First-principles data

Q: What does DFT-r2SCAN give for Fe9 Ga3 Ti4 (space group Pm-3m)?
A: The largest atomic moment is 2.80 μB, the magnetisation is 0.94 T, the size of the spin polarisation at Fermi level is 21 % and the lead of parallel spins over the best other order is 17 meV per magnetic atom.

Q: What does DFT-r2SCAN give for La2Ni2S (space group R-3m) (remark: the magnetic order is undecided)?
A: The largest atomic moment is 0.41 μB, the magnetisation is 0.00 T, the size of the spin polarisation at Fermi level is 0.00 % and the lead of parallel spins over the best other order is 0.0 meV per magnetic atom.

Q: What does DFT-r2SCAN give for Mn1 Nb1 Si1 (space group Pnma)?
A: The largest atomic moment is 2.40 μB, the magnetisation is 0.58 T, the size of the spin polarisation at Fermi level is 27 % and the lead of parallel spins over the best other order is 41 meV per magnetic atom.

Task: estimate the r2SCAN+U result for Ba1 Cu3 Ni4 O28 P8 (space group P2).
Answer: largest atomic moment 1.75 μB, magnetisation 0.00 T and lead of parallel spins over the best other order -6.7 meV per magnetic atom